{"compound": "Zn(AsF6)F", "space_group": "Imma", "system": "mobile electrons", "method": "r²SCAN + SOC", "Seebeck coefficient at 900 K and a carrier concentration of 1e+18 cm⁻³ [μV/K]": -594, "Seebeck coefficient at 900 K and a carrier concentration of 1e+19 cm⁻³ [μV/K]": -396, "Seebeck coefficient at 900 K and a carrier concentration of 1e+20 cm⁻³ [μV/K]": -207, "Seebeck coefficient at 900 K and a carrier concentration of 1e+21 cm⁻³ [μV/K]": -66}
{"compound": "Nb3Bi", "space_group": "Pm-3n", "method": "r2SCAN meta-GGA", "phonon cutoff frequency [cm⁻¹]": 237, "first moment of the normalized phonon density of states [cm⁻¹]": 157, "Debye temperature from the mean phonon frequency [K]": 301, "largest phonon band gap [cm⁻¹]": 0, "E_ZPE [meV per atom]": 29.1, "constant-volume specific heat (Cv, 298 K) [kJ/(kg K)]": 0.194}
{"compound": "CsNaGa2H8", "space_group": "R-3", "method": "r2SCAN meta-GGA", "mean Cs on-site force constant [N/m]": 26, "mean Na on-site force constant [N/m]": 26, "mean Ga on-site force constant [N/m]": 280, "mean H on-site force constant [N/m]": 83}
{"compound": "copper thiophosphate (Cu3PS4)", "space_group": "I-42m", "method": "r2SCAN meta-GGA", "⟨ħω_LO⟩ [meV]": 44}
{"compound": "PbS3", "space_group": "P2_1/m", "system": "mobile holes (h⁺)", "method": "HSE06 + SOC", "highest power factor normalised by the relaxation time at room temperature with a Seebeck coefficient of magnitude no less than 100 microvolts per K [×10¹⁰ W/(m K² s)]": 3.6, "highest power factor normalised by the relaxation time at 600 K with a Seebeck coefficient of magnitude no less than 100 microvolts per K [×10¹⁰ W/(m K² s)]": 9.1, "highest power factor normalised by the relaxation time at 900 K with a Seebeck coefficient of magnitude no less than 100 microvolts per K [×10¹⁰ W/(m K² s)]": 19}
{"compound": "neodymium magnesium titanate (Nd2MgTiO6)", "space_group": "P2_1/c", "system": "at 600 K", "method": "r2SCAN meta-GGA", "frequency ω at which the normalized cumulative κL reaches 50% [cm⁻¹]": 57, "frequency ω at which the normalized cumulative κL reaches 90% [cm⁻¹]": 218}
{"compound": "Mn3SnO8", "space_group": "P6_3mc", "method": "r²SCAN+U", "phonon cutoff frequency [cm⁻¹]": 780, "first moment of the normalized phonon density of states [cm⁻¹]": 430, "Debye temperature from the mean phonon frequency [K]": 825, "largest phonon band gap [cm⁻¹]": 25, "E_ZPE [meV per atom]": 79.9, "constant-volume specific heat (Cv, 298 K) [kJ/(kg K)]": 0.506}
{"compound": "disodium disulfate (Na2S2O7)", "space_group": "P-1", "method": "r2SCAN meta-GGA", "mean Na on-site force constant [N/m]": 44, "mean S on-site force constant [N/m]": 1262, "mean O on-site force constant [N/m]": 388}